First-principles data

At the GGA-PBEsol level, perovskite CaTiO3:Si (1 Si_Ti per 8 f.u.) (stress-free, space group P-1) (remark: not checked against measurements) shows a lowest zone-center optical phonon (40-atom cell, no LO-TO splitting) of 61 cm-1 and a highest zone-center optical phonon (40-atom cell, no LO-TO splitting) of 815 cm-1.

According to optB88-vdW//rev-vdW-DF2, the (111) facet of iridium (space group Fm-3m, No. 225) (remark: not checked against measurements) has a surface energy of 2.44 J/m².

According to ωB97M-V//ωB97X-D3(BJ), gaseous BEt2 (name: diethylboron) (remark: not checked against measurements) has a vertical ionization energy of 6.96 eV, a vertical electron affinity of 0.05 eV, an adiabatic electron affinity of 0.28 eV and an anion vertical detachment energy of 0.47 eV.

At the r²SCAN+rVV10//rev-vdW-DF2 level, the elementary step AlFI* + * → AlF* + I* on Al3Ti(110) with Al termination (remark: the same calculation in rev-vdW-DF2 missed its lab check; the top lies below the separated reactants or products) shows an activation barrier from the adsorbed reactant of 0.27 eV.

According to optB88-vdW//rev-vdW-DF2, Al(C2H5)2(CH3O)* dissociation to Al(C2H5)(CH3O)* + C2H5* on Al3Ta(110)-Al (remark: the same calculation in rev-vdW-DF2 missed its lab check; an earlier saddle may be higher; no saddle, and the path may rise further; the top lies below the separated reactants or products) has an energy of the proposed path's top above the adsorbed reactant of -0.06 eV and an energy of the proposed path's top relative to the gas-phase reactant of -2.23 eV.

According to PBE0-D3(BJ)//ωB97X-D3(BJ), the gas-phase dissociative ionization e⁻ + SiMe3(nBu) → SiMe2(nBu) + CH3⁺ + 2 e⁻ (remark: not checked against measurements) has a thermochemical threshold energy at 0 K of 13.79 eV.

According to optB88-vdW//rev-vdW-DF2, the reaction MoI4* + SiI3* → MoI3* + SiI4* on Si-terminated Mo3Si(110) (remark: the same calculation in rev-vdW-DF2 missed its lab check; close to its periodic image, so may depend on the cell's size) has an activation barrier from the separately adsorbed reactants of 0.86 eV.

At the CCSD(T)//ωB97X-D3(BJ) level, gaseous Ru(allyl) (name: (allyl)ruthenium) (remark: not checked against measurements; lacks the spin-orbit correction) shows a vertical electron affinity of 0.45 eV.

According to r²SCAN ΔSCF on r²SCAN+rVV10 geometries, an N atom (bonded to O, and to 3 Ti of the surface) of intact adsorbed NO on TiN(111) with a mixed O/OH termination (O:OH = 2:1) filling all sites of the next N layer (coverage 1.08 per nm²) (remark: its lab check passed, but had no case like this; an idealized termination; a bond of the surface opens) has a core-level N 1s binding energy (from the Fermi level, calibrated to one measured line) of 397.60 eV, a core-level N 1s binding-energy shift (relative to the substrate's own line) of 0.38 eV, an initial-state part of the N 1s shift (relative to the substrate's own line) of 0.10 eV and a final-state (screening) part of the N 1s shift (relative to the substrate's own line) of 0.28 eV.

According to ωB97M-V/SMD//B3LYP-D4 with no outer waters and a literature proton hydration energy, the cathodic half-reaction converting [RuF3(H2O)3]⁺ to neutral [RuF3(H2O)3] in aqueous media (remark: this method missed its lab check; the method's mean absolute error on like measurements is 0.49 V) has a standard reduction potential vs SHE of 1.43 V.

According to ωB97M-V//ωB97X-D3(BJ), the gas-phase EI fragmentation GeH3(NiPr2) + e⁻ → [NiPr2]⁺ (rearrangement ion) + GeH3 + 2e⁻ (remark: not checked against measurements) has a thermochemical threshold energy at 0 K of 8.01 eV.

According to r²SCAN+rVV10//rev-vdW-DF2, an adlayer of CH3 on Al/Ir-terminated IrAl(110) (1.02 nm² cell) (remark: not checked against measurements) has a mean adsorption energy per adsorbate (negative if bound) (9.8 per nm²) of -1.77 eV, a mean adsorption energy per adsorbate (negative if bound) (10.8 per nm²) of -1.63 eV and a mean adsorption energy per adsorbate (negative if bound) (11.7 per nm²) of -1.50 eV.